Simulation summary

r²SCAN predicts that a Ga atom (bonded to 4 O; 3.77 Å from the defect) at an O vacancy holding one H (charge -1; as H on metal; the missing O was bonded to 3 In and 1 Zn; nearest metals Zn at 1.6 Å, In at 1.9 Å, In at 2.4 Å, In at 2.4 Å and Ga at 3.5 Å) in amorphous InGaZnO4 (remark: not checked against measurements; a learned potential made the glass; metals trap two of the electrons, and in HSE06 such forms are almost never as stable as charge +1; without the cell's charged background, about 0.2 eV higher per unit of positive charge; with the core hole its sign may differ) has a Ga 1s binding energy shift in the initial-state approximation, relative to the Ga mean in the pristine film of 0.17 eV and an initial-state Ga 1s core-level shift (CLS) from the same atom's binding energy in the pristine structure of -0.21 eV.